Crystal	System	Method	Remark	Result
gas-phase reaction MgCp2 + HF → MgCpF + CpH	-	ωB97M-V//PBE0-D3(BJ)	not checked against measurements; the reactants first form a complex; the barrier from the reactants' complex may be much higher	activation enthalpy at 298 K (one step, from separated reactants) -24.4 kJ/mol; Gibbs energy of activation at 298 K and 1 bar (one step, from separated reactants) 14 kJ/mol; Gibbs energy of activation at 500 K and 1 bar (one step, from separated reactants) 41 kJ/mol; Gibbs energy of activation at 700 K and 1 bar (one step, from separated reactants) 68 kJ/mol
Se-substitutional S in freestanding ML 1T-SnSe$_2$	-	DFT-HSE06	-	most stable charge with Fermi level in mid gap 0.00 e; only stable charge 0.00 e
Ru(0001)-p(2×2)-O (θ = 1/4, hcp sites)	C atom (bonded to H and 2 N; C-N 1.32 to 1.33 Å) of intact adsorbed 1,2,4-triazole, surface concentration Γ = 0.99 nm⁻²	r²SCAN+rVV10	-	bond length C-H 1.08 Å; height above the adsorbate-free surface's top heavy atom 3.1 Å
SnHBr⁻ formation by gas-phase elimination of atomic H from SnH$_2$Br⁻	-	ωB97M-V//ωB97X-D3(BJ)	not checked against measurements	dissociation energy at 0 K 2.73 eV